Computed values

Q: What does PBEsol ΔSCF on r²SCAN+rVV10 geometries give for a surface F atom (bonded to 2 Hf; 1.4 Å below the adsorbate-free surface's top heavy atom) beside intact adsorbed Hf(NEtMe)4 on fluorinated monoclinic HfO2(-111), with 18.3 F per nm² (coverage 0.76 per nm²) (remark: its lab check passed, but had no case like this; the surface is metastable, as it has a lower form; a bond of the surface opens)?
A: The F 1s binding energy (referenced to the vacuum level of the adsorbate-free surface, calibrated to one measured line) is 692.76 eV.

Task: estimate the HSE06 ΔSCF on r²SCAN+rVV10 geometries result for a surface F atom (bonded to Si of the adsorbate; level with the adsorbate-free surface's top heavy atom) beside reacted SiH2I2 (split into FH2ISi (with F from the slab, with no bond to the surface) and I (on Si)) on Si(100)-(2×1) with the dangling bond of every dimer atom saturated by one F (0.85 nm⁻² coverage) (remark: its lab check passed, but had no case like this; other products may be lower).
Answer: F 1s binding energy (referenced to the vacuum level of the adsorbate-free surface, calibrated to one measured line) 692.01 eV

Task: estimate the HSE06 ΔSCF result for an added F atom (bonded to 2 Hf at 2.11 Å with an angle of 139°; 5.5 Å into the amorphous HfO2 from the interface) at an O vacancy with added F (charge +1; 5.5 Å into the amorphous HfO2 from the interface) in a stack of bilayer of a-HfO2 on top of a-In2O3 (remark: atoms' shifts narrowly missed their lab check; one small model of the interface).
Answer: F 1s core-level binding energy referenced to the a-In2O3 VBM (calibrated against one experimental line) 683.30 eV

Task: estimate the HSE06 ΔSCF result for an added F atom (bonded to 1 Si at 1.59 Å; 0.9 Å into the amorphous SiO2 from the Si/SiO2 interface at the channel's lower face) at a Si dangling bond (backed by two Si and one O) with added F (charge 0; 0.2 Å into the amorphous SiO2 from the Si/SiO2 interface at the channel's lower face) in a stack of La-doped HfO2/SiO2 on Si(001) (remark: atoms' shifts narrowly missed their lab check; one small model of the interface).
Answer: F 1s BE (vs. Si VBM, calibrated to one measured peak) 685.24 eV